Simulation summary

OH-terminated amorphous SiO<sub>2</sub> (4.1 OH nm⁻²), Sn atom (in C8H25N4Sn; bonded to 4 N, and to O of the surface) of reacted Sn(NMe2)4 (turned into C8H25N4Sn (with H from the slab, on O)), 0.69 nm⁻² coverage by r2SCAN ΔSCF on r2SCAN+rVV10 geometries (remark: not checked against measurements; one small patch, and a learned potential made the glass; the surface is metastable, as it has a lower form; other products may be lower) => core-level Sn 3d5/2 binding-energy shift (relative to Sn bonded to 4 N in gaseous Sn(NMe2)4) 0.62 eV, initial-state part of the Sn 3d5/2 shift (relative to Sn bonded to 4 N in gaseous Sn(NMe2)4) 1.23 eV, final-state (screening) part of the Sn 3d5/2 shift (relative to Sn bonded to 4 N in gaseous Sn(NMe2)4) -0.61 eV
gaseous CuBr2, name: copper dibromide by ωB97M-V//ωB97X-D3(BJ) => Cu 3d AO contribution to the excess-electron MO (optimized anion) 55 %, Br 4p AO contribution to the excess-electron MO (optimized anion) 44 %, RMS radius of the excess-electron orbital in the relaxed anion 1.9 Å
gas-phase dissociation HNEt2 → NHEt + C2H5, parent molecule: diethylamine by r2SCAN-D4//ωB97X-D3(BJ) (remark: not checked against measurements) => ΔE<sub>diss</sub>(0 K) 3.06 eV
2H-WSe2 (P63/mmc), Cl on Se's site next to interstitial H, 2H polytype, at the measured lattice, charge 0, atom: W with 1 H at 1.62 Å and 5 Se at 2.49 to 2.52 Å, 1.6 Å from the defect by r2SCAN ΔSCF (remark: such values missed their lab check, which had only other elements) => ΔBE(W 4f) vs. defect-free bulk -0.56 eV, initial-state W 4f binding-energy shift with respect to the pristine crystal -0.64 eV, screening contribution to the W 4f binding-energy shift with respect to the pristine crystal 0.08 eV
monoclinic HfO<sub>2</sub>, aluminum–vacancy defect pair (Al<sub>Hf</sub>–V<sub>O</sub>), charge +2, spin 1/2, on the O site with 3 Hf at a mean 2.08 Å, about C1 symmetry, nucleus: Hf with 6 O at 2.02 to 2.18 Å, 2.13 Å from the atom with the most spin by PBEsol on HSE06 geometries => ∫(ρ↑ − ρ↓) dV over the atom's Voronoi cell -0.012 electrons
amorphous MoO3 with 4.1 OH per nm² (a model of molybdenum's native oxide), reaction O-H* + MoO2Cl2 → O-MoOCl2(OH)*, 1.46 nm² cell, gas at 10 Pa by transition-state theory on r2SCAN+rVV10 (remark: this method missed its lab check on sticking probabilities; an approximate top, which may be no true saddle; one patch of a glass that a learned potential made; with estimated vibrations) => log10 of the prefactor of the reaction from the adsorbed state in s⁻¹ at 250 °C 12.5, decadic logarithm of the rate coefficient in s⁻¹ for reaction out of the adsorbed state at 250 °C 7.8
acid dissociation [Cd(OH)<sub>2</sub>(H<sub>2</sub>O)<sub>3</sub>] ⇌ [Cd(OH)<sub>3</sub>(H<sub>2</sub>O)]⁻ + H<sub>2</sub>O + H⁺ in aqueous solution by PBE0-D3(BJ)/SMD//B3LYP-D4 with no outer waters and a literature proton hydration energy (remark: the same calculation in ωB97M-V/SMD missed its lab check; the method's mean absolute error on like measurements is 4.1 log units) => pKa value at 25 °C 15.0
ZnInGaO<sub>4</sub> (No. 160), cadmium on the gallium site by HSE06 (remark: a further charge may be stable; not checked against measurements) => maximum stable charge state, q<sub>max</sub> 0.00 e, minimum stable charge q<sub>min</sub> -1 e